Calculated properties

[DD-PBE0 on HSE06 geometries] magnesia, Os substitutional on Mg, charge +1, spin 1/2, about D4h symmetry: total spin population on the Mg atoms = 0.00 electrons, total spin population on the O atoms = 0.20 electrons, total spin population on the Os atoms = 0.80 electrons
[HSE06 hybrid DFT] beta-trisilicon tetranitride (P63/m, No. 176), complex of a Mg substitutional on Si and a Ti substitutional on Si, charge -1, spin 1/2, about C1 symmetry: total spin population on the Mg atoms = 0.00 electrons, total spin population on the N atoms = 0.99 electrons, total spin population on the Si atoms = 0.01 electrons, total spin population on the Ti atoms = 0.00 electrons